Simulation summary

crystal & symmetry & case & theory & ΔE_sub [eV] \\
\hline
Sn2S3Te & #156 & aluminum replacing tin (next to 3 S and 3 Te), 1 in 8 & r²SCAN+D3(BJ) & -1.51 \\